{"formula": "Ga2S2Se", "sg": "Cc", "case": "(010) surface, 13.1 Å film", "xc": "rev-vdW-DF2", "computed smallest direct gap [eV]": 1.368}
{"formula": "ordered W0.5Mo0.5SSe", "sg": "Cm", "case": "nanosheet, 2 layers", "xc": "PBE+D3(BJ)", "remark": "doubtful", "electron affinity [eV]": 3.9}
{"formula": "TiNbSi4", "sg": "F222", "case": "(110) facet, 8.3 Å film", "xc": "PBE", "work function [eV]": 4.3}
{"formula": "HfTiC2", "sg": "R-3m", "case": "neutral Ti-on-Hf antisite, 28-atom cell", "xc": "r2SCAN", "mean outward shift of the defect site's first shell of neighbours [Å]": -0.044, "largest shift of a host atom [Å]": 0.045}
{"formula": "MnSe", "sg": "Fm-3m", "xc": "r2SCAN", "computed band gap [eV]": 0.0, "measured": "MnSe (NaCl type, Fm-3m): band gap = 2.5 eV"}
{"formula": "ordered W0.25Mo0.75S2", "sg": "Pmm2", "xc": "PBE+D3(BJ)", "lattice constant a [Å]": 3.150, "lattice constant b [Å]": 12.09, "lattice constant c [Å]": 5.457}
{"formula": "MoSe2", "case": "substitutional phosphorus impurity at the selenium site (PSe) in a sheet, 12.5% P", "xc": "LDA", "remark": "doubtful", "net spin moment of the cell [μB]": 0.000, "largest spin moment on one atom [μB]": 0.000}
{"formula": "TaCoSb", "sg": "F-43m", "xc": "PBE", "density of states within about 0.2 eV of the Fermi level [states/eV per atom]": 1.087, "mean Fermi velocity [10⁵ m/s]": 2.842}
{"formula": "BiS2", "sg": "C2/m", "xc": "MACE-MPA-0 (machine-learned potential)", "energy of formation [eV per atom]": -0.3}
{"formula": "hexagonal Gd2O3", "sg": "P-3m1", "case": "(0001) facet, 11.7 Å film", "xc": "PBEsol", "electron affinity [eV]": 2.9, "measured": "Gd2O3 (Ia-3): electron affinity = 2.5 eV"}
{"formula": "Ba2CeSnO6", "sg": "P4/mmm", "xc": "r2SCAN", "volume [Å³ per atom]": 16}
{"formula": "MgO", "sg": "Fm-3m", "case": "(001) facet, 4.2 Å film", "xc": "r2SCAN", "ionization potential [eV]": 5.5, "measured": "MgO (Fm-3m): ionisation energy = 6.7 eV (MIES)"}